According to HSE06, low quartz (SiO2) has a computed bandgap energy of 7.69 eV. In the lab, it shows a band gap of 9.0 eV (quartz, approximate). At the HSE06@PBE level, monoclinic HfO2 ((010) in-plane biaxial strain of +0.5%) shows a computed bandgap energy of 5.87 eV. As measured, unstrained HfO2 (monoclinic, P21/c) has a band gap of 5.7 eV.